DFT results

PBE+U gives Ba<sub>2</sub>Fe<sub>6</sub>O<sub>11</sub> in R3 a maximum on-site magnetic moment of 3.86 μB, a magnetic polarization J of 0.00 T and an E(lowest non-FM order) − E(FM) of -357 meV per magnetic atom. DFT (r2SCAN) gives CuIrF6 in P-1 a maximum on-site magnetic moment of 0.75 μB, a magnetic polarization J of 0.24 T and an E(lowest non-FM order) − E(FM) of 8 meV per magnetic atom. DFT (r2SCAN) gives MgFeCrO<sub>4</sub> in Cmc2<sub>1</sub> a maximum on-site magnetic moment of 3.82 μB, a magnetic polarization J of 0.00 T and an E(lowest non-FM order) − E(FM) of -140 meV per magnetic atom. r2SCAN+U predicts that Cs4Fe3I5O24 in P2 (remark: the magnetic order is undecided) has a maximum on-site magnetic moment of 3.75 μB, a magnetic polarization J of 0.00 T and an E(lowest non-FM order) − E(FM) of -70 meV per magnetic atom. DFT (r2SCAN) gives Sr<sub>2</sub>CrVO<sub>6</sub> in Fm-3m a maximum on-site magnetic moment of 2.16 μB, a magnetic polarization J of 0.00 T and an E(lowest non-FM order) − E(FM) of -84.2 meV per magnetic atom. DFT (r2SCAN) gives Lu<sub>2</sub>CrFeSi<sub>4</sub> in Amm2 a maximum on-site magnetic moment of 2.02 μB, a magnetic polarization J of 0.36 T, an absolute value of the spin polarization at E<sub>F</sub> of 10 % and an E(lowest non-FM order) − E(FM) of 4 meV per magnetic atom. r2SCAN+U+rVV10 predicts that MnSO4 in Cmcm has a maximum on-site magnetic moment of 4.24 μB, a magnetic polarization J of 0.00 T and an E(lowest non-FM order) − E(FM) of -5 meV per magnetic atom. Experimentally, MnSO4 (Cmcm) has an ordered moment of 4.8 μB (orthorhombic, for Mn, 4.2 K). r2SCAN+U gives CuCo4O5 in C2/m a maximum on-site magnetic moment of 2.57 μB, a magnetic polarization J of 0.00 T and an E(lowest non-FM order) − E(FM) of -64 meV per magnetic atom. r2SCAN+U gives ZnFe<sub>2</sub>O<sub>4</sub> in P4<sub>1</sub>22 a maximum on-site magnetic moment of 3.95 μB, a magnetic polarization J of 0.00 T and an E(lowest non-FM order) − E(FM) of -209 meV per magnetic atom. As measured, ZnFe2O4 (spinel) has a saturation magnetisation of 0.289 T (film, nanostructure, 300 K, as-sputtered, nanocrystalline, partly amorphous, cation-disordered, field in plane). As measured, ZnFe2O4 (spinel, Fd-3m) has an ordered moment of 4 μB (for Fe, extrapolated to 0 K). DFT (r2SCAN) gives Cu<sub>2</sub>WO<sub>6</sub> in P4<sub>2</sub>/mnm a maximum on-site magnetic moment of 0.96 μB, a magnetic polarization J of 0.00 T and an E(lowest non-FM order) − E(FM) of -105 meV per magnetic atom. DFT (r2SCAN) predicts that K<sub>3</sub>Ta<sub>2</sub>Mo<sub>2</sub>O<sub>12</sub> in P4mm has a maximum on-site magnetic moment of 0.09 μB, a magnetic polarization J of 0.01 T, an absolute value of the spin polarization at E<sub>F</sub> of 18 % and an E(lowest non-FM order) − E(FM) of 3 meV per magnetic atom. DFT-PBE predicts that Ba<sub>3</sub>Cr<sub>4</sub>Mn<sub>2</sub>As<sub>6</sub> in I4/mmm has a maximum on-site magnetic moment of 3.30 μB, a magnetic polarization J of 0.00 T, an absolute value of the spin polarization at E<sub>F</sub> of 0.0 % and an E(lowest non-FM order) − E(FM) of -188 meV per magnetic atom. r2SCAN+U gives Na<sub>2</sub>FeTeO<sub>6</sub> in R3 (remark: the magnetic order is undecided) a maximum on-site magnetic moment of 3.41 μB, a magnetic polarization J of 0.38 T and an E(lowest non-FM order) − E(FM) of 0.0 meV per magnetic atom. DFT (r2SCAN) gives ScNi<sub>2</sub>Si<sub>3</sub> in I4/mmm a maximum on-site magnetic moment of 0.34 μB, a magnetic polarization J of 0.05 T, an absolute value of the spin polarization at E<sub>F</sub> of 4 % and an E(lowest non-FM order) − E(FM) of 0.0 meV per magnetic atom. DFT (r2SCAN) gives MnBeSi in Imm2 a maximum on-site magnetic moment of 1.68 μB, a magnetic polarization J of 0.00 T, an absolute value of the spin polarization at E<sub>F</sub> of 0.0 % and an E(lowest non-FM order) − E(FM) of -58 meV per magnetic atom. DFT (r2SCAN) gives Li<sub>4</sub>Mg<sub>2</sub>Os<sub>2</sub>O<sub>9</sub> in C2/m a maximum on-site magnetic moment of 1.11 μB, a magnetic polarization J of 0.00 T and an E(lowest non-FM order) − E(FM) of -352 meV per magnetic atom.